Simulation summary

formula & symmetry & theory & volume [Å³ per atom] \\
\hline
titanium aluminide (TiAl) & Fd-3m & PBEsol & 16.0 \\